Computed values

compound & space group & case & theory & remark & result \\
\hline
an isolated pair of neutral Si and Fe atoms & - & lowest electronic state found, classical scattering by the repulsive part of the potential, by centre-of-mass energy & scalar-relativistic r2SCAN & not checked against measurements & σ$_{MT}$(E = 100 eV) 2.87 Å²; σ$_{MT}$(E = 300 eV) 1.74 Å²; σ$_{MT}$(E = 1000 eV) 0.840 Å²; σ$_{MT}$(E = 3000 eV) 0.383 Å² \\
diamond cubic Si & Fd-3m & C on Si's site next to S on Si's site, charge 0, C3v symmetry, local vibrational mode: the only one, 2-fold degenerate & DFT (r2SCAN) & - & vibrational frequency in the harmonic approximation 789 cm^-1; harmonic mode frequency ω (64-site supercell, Brillouin zone sampled at one point) 796 cm^-1; harmonic frequency with ¹³C substituted for ¹²C at the defect C atom 764 cm^-1 \\
beta-N$_4$Si$_3$ & - & Sb at the N position (Sb$_{\mathrm{N}}$), charge -2, on the N site with 3 Si at 1.73 to 1.74 Å, atom: N with 2 Si at 1.65 to 1.66 Å, 2.7 Å from the defect & r2SCAN ΔSCF & such values missed their lab check & N 1s core-level shift relative to the same site in the perfect crystal -3.33 eV; N 1s binding energy minus its site-averaged value in the defect-free lattice -3.23 eV; initial-state term of ΔE$_B$(N 1s) (defective minus perfect crystal, same site) -2.79 eV; final-state term of the N 1s CLS (referenced to the equivalent site in the defect-free bulk) -0.54 eV \\
B$_6$Y & Pm$\bar{3}$m, No. 221 & r2SCAN-optimized geometry & hybrid DFT (HSE06) & - & ballistic conductance per unit area across the (001) plane 0.498 ×10¹⁵ S/m²; ballistic conductance per unit area across the (110) plane 0.459 ×10¹⁵ S/m²; ballistic conductance per unit area across the (111) plane 0.469 ×10¹⁵ S/m² \\
ionizing electron–SnF$_2$(OH)$_2$ collision producing SnF$_2$(OH) + OH⁺ + 2e in the gas phase & - & - & B2GP-PLYP-D3(BJ)//ωB97X-D3(BJ) & not checked against measurements & thermochemical onset at 0 K 16.60 eV \\
antipolar Pbca ZrO$_2$ co-doped with 12.5% Al on the cation sublattice and 6.25% F on the anion sublattice & - & stress-free, Zr$_{28}$Al$_4$O$_{60}$F$_4$ SQS supercell, one configuration & DFT-LDA & not checked against measurements & shortest lattice parameter of the pseudocubic cell 4.977 Å; intermediate axis length of the pseudocubic unit cell 5.012 Å; longest pseudocubic lattice constant 5.185 Å \\
an adlayer of NH2 on Co/Si-terminated CoSi(100) & - & 1.17 nm² cell & r2SCAN+rVV10//rev-vdW-DF2 & not checked against measurements; the surface itself rearranges; the energy of spin polarization is rev-vdW-DF2's; the slab's lower magnetic state isn't used & adlayer formation energy per adsorbate at 11.9/nm², with gaseous NH$_3$ and H$_2$ as reference states -0.22 eV; adlayer formation energy per adsorbate at 15.4/nm², with gaseous NH$_3$ and H$_2$ as reference states 0.21 eV \\
clean (100)-oriented TiN surface & - & tricarbonyl(1,3-cyclohexadiene)ruthenium adsorbed on a full inhibitor layer of butylphosphonic acid (bound by BuPO3H2 → PC4H10O3* + ½ H2; 5.6 per nm²), less one molecule per cell,, 1.78 nm² supercell, gas pressure 10 Pa & transition-state theory on rev-vdW-DF2//r2SCAN+rVV10 & not checked against measurements; with estimated vibrations & common logarithm of the fraction of sites occupied by the intact molecule at equilibrium at 250 °C, disregarding reactions -10.5 \\
substitutional Rh on the Ru site in amorphous Ru$_{70}$Ta$_{30}$ & - & average over sites & RPBE on r2SCAN geometries & not checked against measurements; a learned potential made the glass; sites were chosen for an easy hop of the host's atom & energy gained on bringing a Ru vacancy from far away to a neighbouring site 0.06 eV; energy barrier for hopping into an adjacent Ru vacancy 0.30 eV \\
Pd$_5$Sr & P6/mmm, No. 191 & - & r2SCAN with spin–orbit coupling & not checked against measurements & (ρ₀λ)_a, constant mean free path 13.4 ×10⁻¹⁶ Ω m²; ρ₀λ product along c (constant mean free path approximation) 7.37 ×10⁻¹⁶ Ω m²; product of bulk resistivity and electron mean free path, averaged over current directions, with constant mean free path 10.5 ×10⁻¹⁶ Ω m² \\
Br_P in single-layer phosphorene without substrate & - & - & hybrid DFT (HSE06) & such values missed their lab check & ε(-1/0) − E$_v$ 1.76 eV; E$_c$ − ε(-1/0) -0.16 eV; absolute (0/-1) transition level (vacuum level = 0) -3.70 eV \\
reaction Ru(EtCp)2(g) + 2 CH3OH(g) + 15 O2(g) → Ru(s) + 16 CO2(g) + 13 H2(g) & - & - & r2SCAN+rVV10//rev-vdW-DF2 & this method missed its lab check, putting depositions too far uphill & electronic energy change of the reaction, ΔE -55.74 eV; thermodynamic driving force as ΔG of reaction at 200 °C, each gas at 1 bar -63.53 eV; thermodynamic driving force as ΔG of reaction at 300 °C, each gas at 1 bar -64.74 eV; thermodynamic driving force as ΔG of reaction at 400 °C, each gas at 1 bar -65.99 eV \\
CH$_3$CH$_2$CH$_2$(a) → CH$_3$CHCH$_2$(a) + H(a) on the Si-terminated (10$\bar{1}$2) face of TaSi$_2$ & - & - & optB88-vdW//rev-vdW-DF2 & not checked against measurements & ΔE of reaction with adsorbates at infinite separation 0.31 eV \\
bare amorphous InGaZnO4 & - & Cl atom (bonded to Ti) of intact adsorbed TiCl4, coverage 0.86 per nm² & HSE06 ΔSCF on r2SCAN+rVV10 geometries & its lab check passed, but had no case like this; one small patch, and a learned potential made the glass & chlorine 2p3/2 ionisation energy referred to the adsorbate-free surface's vacuum level after calibration against a single measured line 204.33 eV \\
SiHCl$_3$(a) → SiCl$_3$(a) + H(a) on the Si-terminated (111) face of CoSi$_2$ & - & - & rev-vdW-DF2 & not checked against measurements & ΔE of reaction with adsorbates at infinite separation -1.03 eV \\
gaseous MgCp(NHMe)⁻ & - & doublet, anion of: (cyclopentadienyl)(methylamido)magnesium & ωB97X-D3(BJ) & the ion is at best metastable & minimum Mg–C distance between central atom and ligand 2.452 Å; largest Mg–C separation between centre and ligand 2.474 Å; Mg–N interatomic distance 1.956 Å; Cg–Mg–N angle (Cg = Cp ring centroid) 127 ° \\
Ru/RuAl(110), CsCl-type substrate, one adsorbed Ru atom per cell & - & 101 Å² surface supercell & DFT (r2SCAN) & not checked against measurements & fraction of reflected electrons with conserved in-plane wavevector 0.54; interband share of electron reflection 0.41 \\
gaseous Se(vinyl) & - & name: vinylselenium & B2GP-PLYP-D3(BJ)//ωB97X-D3(BJ) & not checked against measurements; a ground state's spin is unsure & adiabatic ionization potential with rearrangement of the cation 8.45 eV \\
3C-CSi & F$\bar{4}$3m, No. 216 & N-vacancy pair (N$_{\mathrm{C}}$–Va$_{\mathrm{Si}}$), 3C polytype, charge 0, spin 3/2, about C3v symmetry, nucleus: Si with 4 C at 1.84 to 1.90 Å, 1.84 Å from the atom with the most spin, mean of 6 alike & r2SCAN on HSE06 geometries & a state with opposed spins is lower; not HSE06's ground state & spin-up minus spin-down electron count in the atom's Voronoi cell 0.007 electrons \\
Mo(321) with adsorbed CCHCHCH(O)CC & - & - & rev-vdW-DF2 & - & Bader net charge Q$_{ads}$ -3.16 e; work function change upon adsorption at one adsorbate per 1.11 nm² -0.14 eV; highest-frequency harmonic mode of the adsorbate 2997 cm^-1 \\
cleavage of adsorbed CH$_2$C into CH$_2$* and C* at the CsCl-type RuSi(110) surface terminated by Ru and Si atoms & - & - & r2SCAN+rVV10//rev-vdW-DF2 & the same calculation in rev-vdW-DF2 missed its lab check & intrinsic activation energy of the surface step, from the adsorbed reactant 2.28 eV \\
a-Ga-Zn-O (cation ratio Ga:Zn = 1:5) & - & Ga atom (neighbours O at 1.78, 1.81 and 1.89 Å; H at 1.66 Å; nearest metal Zn at 2.82 Å; 1.66 Å from the defect) at an O vacancy holding two H (charge 0; as two H on metals; the missing O was bonded to 2 Ga and 1 Zn; nearest metals Ga at 1.7 Å, Zn at 1.9 Å, Ga at 2.9 Å, Zn at 3.4 Å and Zn at 3.6 Å) & LAK ΔSCF on r2SCAN geometries & not checked against measurements; a learned potential made the glass; includes a lasting rearrangement of the glass & XPS chemical shift ΔE$_b$ of the Ga 2p level relative to its mean in the defect-free film -0.12 eV \\
the gas-phase dissociative electron attachment e⁻ + HCHO → CH2 + O⁻ & - & - & CCSD(T)//ωB97X-D3(BJ) & not checked against measurements & thermochemical onset at 0 K 6.22 eV \\
MgYZn & P$\bar{6}$2m, No. 189 & r2SCAN-optimized geometry & r2SCAN with spin–orbit coupling & - & ballistic conductance per unit area across the (0001) plane 0.624 ×10¹⁵ S/m²; ballistic conductance per unit area across the (10$\bar{1}$0) plane 0.314 ×10¹⁵ S/m²; ballistic conductance per unit area across the (11$\bar{2}$0) plane 0.316 ×10¹⁵ S/m²; ballistic conductance per unit area across the (10$\bar{1}$1) plane 0.580 ×10¹⁵ S/m² \\
Ca$_2$CdPd$_2$ & Immm, No. 71 & r2SCAN-optimized geometry with lattice parameters a < b < c & DFT (PBEsol) & - & (ρ₀λ)_a, constant mean free path 10.6 ×10⁻¹⁶ Ω m²; (ρ₀λ)_b, constant mean free path 15.5 ×10⁻¹⁶ Ω m²; ρ₀λ product along c (constant mean free path approximation) 18.6 ×10⁻¹⁶ Ω m²; ρ·λ (constant-MFP model, with ρ taken as 3/Tr σ) 14.1 ×10⁻¹⁶ Ω m² \\
ZrO$_2$:(In,Nb) in the polar Pca2₁ phase, on 12.5% and 12.5% of cation sites respectively & - & fully relaxed at zero stress, one Zr$_{24}$In$_4$Nb$_4$O$_{64}$ special quasirandom structure, uniform switching path that exchanges the polar and spacer layers & DFT-LDA & not checked against measurements & ferroelectric switching barrier 38.6 meV per formula unit; energy of the switched state relative to the initial state, with the dopant sites unchanged 0.6 meV per formula unit; half of the polarisation reversal 2P_s along the c-axis 56.5 μC/cm² \\
BTa$_2$ & I4/mcm, No. 140 & r2SCAN-optimized geometry & r2SCAN + Boltzmann transport with a constant mean free path & this method missed its lab check; the lattice has imaginary phonons at 295 K in one or more functionals; so anisotropic that a polycrystal's value can lie far from the mean & apparent carrier density 1/(e·abs(⟨R$_H$⟩)) at 295 K 7.59 ×10²² cm⁻³; Hall-effect mobility at 295 K per nm of carrier mean free path 0.680 cm² V⁻¹ s⁻¹ \\
SnI4 adsorbed on hydroxylated α-Al2O3(0001), with 15.3 bridging OH per nm² & - & coverage 0.73 per nm², intact & r2SCAN+rVV10 & not checked against measurements & ΔE$_{ads}$ (negative means binding) -0.68 eV \\
SiGe (F-43m) with Sb on 0.926% of the Ge sites (2.2×10²⁰ cm⁻³) & - & ordered alloy, periodic array of neutral dopants, at the undoped r2SCAN lattice & DFT (r2SCAN) & not checked against measurements & mean linear strain ε$_{lin}$ if the fixed-cell constraint were released 0.059 %; fractional lattice constant change divided by dopant number density 2.74 Å3; theoretical change in E$_g$ due only to the lattice strain from the dopants 0.003 eV \\
WSi2 & I4/mmm & free-standing 1.19 nm thick (101) film, 12 atomic layers, both faces Si-terminated and cut 0.99 Å above the next W layer, 300 K, current along [1-1-1] & RPBE on rescaled r2SCAN geometries & not checked against measurements & ballistic conductance divided by width (G$_b$/W) 6.47 G₀/nm; conductance per unit cross-section in the ballistic limit 0.418 ×10¹⁵ S/m²; specific ballistic conductance (G/A) divided by its bulk value 2.62; conductivity relative to bulk at the same constant relaxation time 1.20 \\
the gas-phase dissociative electron attachment e⁻ + RhF(OH) → Rh(OH) + F⁻ & - & - & ωB97M-V//ωB97X-D3(BJ) & not checked against measurements & thermochemical onset at 0 K 0.98 eV \\
C & Fd-3m & interstitial Ni, neutral, 1e20 defects/cm³ & r2SCAN + T-matrix and Boltzmann transport & this method missed its lab check & average phonon-defect scattering rate at 4 THz 36 ns⁻¹; average phonon-defect scattering rate at 6 THz 390 ns⁻¹; average phonon-defect scattering rate at 8 THz 70 ns⁻¹; average phonon-defect scattering rate at 12 THz 83 ns⁻¹; average phonon-defect scattering rate at 16 THz 160 ns⁻¹; average phonon-defect scattering rate at 24 THz 170 ns⁻¹ \\